First-principles data

r²SCAN predicts that Na2MgZrS4 (P2/m) (on the lattice of Na2MgZrSe4) has a mean distance to the nearest neighbour of 2.725 Å and a mean distance from the S site to its 6 nearest neighbours of 2.860 Å.

r²SCAN gives LiBaScAs₂ (I4̄m2) (at the lattice parameters of LiBaScP₂) a mean distance to the nearest neighbour of 2.774 Å and a mean distance from the As site to its 4 nearest neighbours of 2.594 Å.

r²SCAN predicts that Sn₂BO₃Br (P321) (at the lattice parameters of Pb₂BO₃Br) has a mean distance to the nearest neighbour of 1.923 Å and a mean distance from the Sn site to its 3 nearest neighbours of 2.259 Å.

r²SCAN predicts that BaNbO3 (Cmmm) (on the lattice of SrNbO3) has a mean distance to the nearest neighbour of 2.181 Å and a mean distance from the Ba site to its 12 nearest neighbours of 2.850 Å.

r²SCAN+rVV10 predicts that TaWSe₂Te₂ (P3m1) (+1% biaxial (0001) strain at constant perpendicular cell length) has a mean distance to the nearest neighbour of 2.638 Å, a shortest distance from Se to its first shell of neighbours of 2.572 Å and a longest distance from Se to its first shell of neighbours of 2.585 Å.

HSE06 gives Cs3KAu4 (Pm-3m) (on the lattice of Cs3RbAu4) a mean distance to the nearest neighbour of 3.697 Å and a mean distance from the K site to its 6 nearest neighbours of 3.697 Å.

r²SCAN gives TlPF6 (R-3m) (+1.6% biaxial strain in the (0001) plane, other dimensions held) a mean distance to the nearest neighbour of 1.798 Å.

r²SCAN gives InAlBP₃ (Cm) (at the lattice parameters of InAlBAs₃) a mean distance to the nearest neighbour of 2.233 Å and a mean distance from the P site to its first shell of neighbours of 2.286 Å.

HSE06 gives CsRbAuBr (F-43m) (on the lattice of CsRbAuI) a mean distance to the nearest neighbour of 3.854 Å and a mean distance from the Br site to its 8 nearest neighbours of 3.854 Å.

r²SCAN gives ordered NbAs₀.₂₅P₀.₇₅ (Pmm2) (-4.5% biaxial (001) strain at constant perpendicular cell length) a mean distance to the nearest neighbour of 2.473 Å, a shortest distance from P to its first shell of neighbours of 2.465 Å and a longest distance from P to its first shell of neighbours of 2.476 Å.

HSE06 gives LaFeF₆ (Fm3̄m) (+1.6% biaxial (110) strain at constant perpendicular cell length) a mean distance to the nearest neighbour of 2.003 Å, a shortest distance from Fe to its first shell of neighbours of 1.949 Å and a longest distance from Fe to its first shell of neighbours of 1.962 Å.

r²SCAN gives Ag₂RhCu (P4mm) (at the lattice parameters of Ir₂RhCu) a mean distance to the nearest neighbour of 2.574 Å and a mean distance from the Ag site to its 12 nearest neighbours of 2.724 Å.

r²SCAN predicts that ordered Ga₀.₂₅Al₀.₇₅N (R3m) (+2% biaxial (0001) strain at constant perpendicular cell length) has a mean distance to the nearest neighbour of 1.911 Å, a shortest distance from Ga to its first shell of neighbours of 1.955 Å and a longest distance from Ga to its first shell of neighbours of 1.974 Å.

r²SCAN predicts that Mo₃N (P6₃22) (at the lattice parameters of Ti₃N) has a mean distance to the nearest neighbour of 2.105 Å and a mean distance from the Mo site to its 2 nearest neighbours of 2.105 Å.

r²SCAN+D3(BJ) gives HfSn₂S₆ (P3̄1m) (at the lattice parameters of HfTi₂S₆) a mean distance to the nearest neighbour of 2.517 Å and a mean distance from the Sn site to its 6 nearest neighbours of 2.519 Å.

PBEsol gives AgZrZn2 (Amm2) (on the lattice of MgZrZn2) a mean distance to the nearest neighbour of 2.700 Å and a mean distance from the Ag site to its 13 nearest neighbours of 2.986 Å.

r²SCAN gives Fe₃PdO (Pm3̄m) (at the lattice parameters of Fe₃PdN) a mean distance to the nearest neighbour of 2.084 Å and a mean distance from the O site to its 6 nearest neighbours of 1.924 Å.

r²SCAN predicts that Pd₂AgSn (P4/mmm) (remark: doubtful) has a mean distance to the nearest neighbour of 2.799 Å.

r²SCAN predicts that Ba3Bi2 (R-3) (on the lattice of Sr3Bi2) has a mean distance to the nearest neighbour of 3.368 Å and a mean distance from the Ba site to its first shell of neighbours of 3.723 Å.

r²SCAN predicts that δ-WC (+3% biaxial (112̄0) strain at constant perpendicular cell length) has a mean distance to the nearest neighbour of 2.238 Å, a shortest distance from C to its first shell of neighbours of 2.238 Å and a longest distance from C to its first shell of neighbours of 2.262 Å.

r²SCAN predicts that Pt₂InSn (P4/mmm) (at the lattice parameters of Rh₂InSn) has a mean distance to the nearest neighbour of 2.797 Å and a mean distance from the Pt site to its 12 nearest neighbours of 2.893 Å.

r²SCAN gives ordered MoAs₀.₄P₀.₆ (P6̄m2) (at the lattice parameters of Ta₅As₂P₃) a mean distance to the nearest neighbour of 2.543 Å and a mean distance from the Mo site to its 6 nearest neighbours of 2.567 Å.

r²SCAN predicts that AgCd₂BO₄ (I4̄2m) (at the lattice parameters of AgZn₂BO₄) has a mean distance to the nearest neighbour of 1.692 Å and a mean distance from the Cd site to its 4 nearest neighbours of 2.053 Å.

r²SCAN gives ZrO₂ (Pca2₁) (+1% biaxial (010) strain at constant perpendicular cell length) a mean distance to the nearest neighbour of 2.071 Å, a shortest distance from O to its first shell of neighbours of 2.040 Å and a longest distance from O to its first shell of neighbours of 2.321 Å.

r²SCAN predicts that B1 CdS (+3% biaxial (111) strain at constant perpendicular cell length) has a mean distance to the nearest neighbour of 2.785 Å, a shortest distance from S to its first shell of neighbours of 2.785 Å and a longest distance from S to its first shell of neighbours of 2.785 Å.

r²SCAN gives Rb₂AuAgTe₂ (C2/m) (at the lattice parameters of Rb₂AuAgSe₂) a mean distance to the nearest neighbour of 2.895 Å and a mean distance from the Te site to its 2 nearest neighbours of 2.625 Å.

r²SCAN predicts that Ra₂ZrSnO₆ (Fm3̄m) (+2% biaxial (001) strain at constant perpendicular cell length) has a mean distance to the nearest neighbour of 2.298 Å, a shortest distance from Ra to its first shell of neighbours of 3.007 Å and a longest distance from Ra to its first shell of neighbours of 3.036 Å.

HSE06 predicts that AgTlSe (Pnma) (-2.4% biaxial strain in the (010) plane, other dimensions held) has a mean distance to the nearest neighbour of 2.834 Å, a shortest distance from Ag to its first shell of neighbours of 2.642 Å and a longest distance from Ag to its first shell of neighbours of 2.908 Å.

HSE06 gives cubic antiperovskite Ca₃GeO (Pm3̄m) (+1.5% strain along [001], no Poisson relaxation) a mean distance to the nearest neighbour of 2.561 Å, a shortest distance from O to its first shell of neighbours of 2.358 Å and a longest distance from O to its first shell of neighbours of 2.394 Å.

PBEsol gives ordered Si₀.₅Ge₀.₅ (Amm2) (at the lattice parameters of SiSn) a mean distance to the nearest neighbour of 2.582 Å and a mean distance from the Ge site to its 4 nearest neighbours of 2.607 Å.

r²SCAN predicts that V₃W₅ (Im3̄m) (at the lattice parameters of Nb₃W₅) has a mean distance to the nearest neighbour of 2.781 Å and a mean distance from the V site to its 8 nearest neighbours of 2.781 Å.

HSE06 gives PbCd₂ZnSe₄ (Pm) (+2.4% biaxial (001) strain at constant perpendicular cell length) a mean distance to the nearest neighbour of 2.627 Å, a shortest distance from Zn to its first shell of neighbours of 2.469 Å and a longest distance from Zn to its first shell of neighbours of 2.631 Å.